Computed values

Compound; Symmetry; Case; Method; Remark; Result
GaAl3N2As2; Cmm2; -; AM05; -; DOS within ~0.4 eV of EF 0.169 states/eV per atom
Be6Hg2Mg3ZnTe12; Cm; -; DFT (r2SCAN); doubtful; electron effective mass m* 0.37 m0
beta-KP2SbSe6; P21; Sr substituting for K, 1 in 4; DFT (r2SCAN); -; "cell parameter a 7.023 Å; cell parameter along the b axis 8.073 Å; c-axis lattice parameter 10.06 Å; average distance from the dopant site to its 13 nearest neighbors 3.581 Å; ΔV/V (per-atom volumes) -1.449 %"
Y21Se12Cl2; P-3; far configuration; r2SCAN+rVV10; -; "DOS within ~0.4 eV of EF 0.660 states/eV per atom; E_int of the pair (< 0 for attraction) 0.013 eV"
Ta2NbWCo2; Fmm2; -; r2SCAN+rVV10; -; DOS within ~0.4 eV of EF 0.841 states/eV per atom
ruthenium cobalt silicide (RuCoSi2); P2_1; (1 0 0) slab, d_slab = 9.1 Å; DFT-LDA; -; electron work function 4.69 eV
W3VS5Se3; Pm; neutral Se vacancy (site 1 of 3), 24-atom cell; r2SCAN+rVV10+SOC; -; DOS within ~0.4 eV of EF 0.305 states/eV per atom
Ir3PtAl4; P4/mmm; (110) surface, 10.3 Å film; hybrid DFT (HSE06); -; computed bandgap energy 0.00 eV